DFT results

- Hf4RhCu intermetallic in P4/mmm, (101) surface, 12.2 Å film: HSE06 density of states within about 0.2 eV of the Fermi level 0.575 states/eV per atom
- rhombohedral NaN3(10-10) slab, 8.4 Å film: HSE06 theoretical band gap 2.9 eV
- Pd7In intermetallic in I4/mmm, (100) surface, 3.9 Å film: SG4 work function 4.9 eV
- hafnium tantalum vanadium germanide HfTaV2Ge2 in P4mm, neutral Ta vacancy, 24-atom cell: PBEsol density of states within about 0.4 eV of the Fermi level 0.553 states/eV per atom